The Sr_Hf–Sn_Hf pair in monoclinic hafnium oxide (space group P2_1/c) (charge -1, spin 1/2, about C1 symmetry, nucleus: Sn with 6 O at 1.99 to 2.14 Å, part of the defect, 2.78 Å from the atom with the most spin) was studied in r2SCAN on HSE06 geometries (remark: this charge is never the stable one), where its Voronoi spin population of the atom equals -0.005 electrons.
Within DD-PBE0 on HSE06 geometries, Mn_Si in zinc-blende silicon carbide (3C polytype, charge -1, spin 2, about Cs symmetry, nucleus: Si with 4 C at 1.86 to 1.90 Å, 3.07 Å from the atom with the most spin, mean of 4 alike, the higher in isotropic coupling's size of 2 such) is found to have a Voronoi spin population of the atom of 0.018 electrons.